formula	symmetry	system	theory	avg. transverse strain ε$_T$ [%]
Ag$_3$AuSe$_2$	#155	-2% uniaxial strain parallel to [11$\bar{2}$0]	DFT-r2SCAN	0.810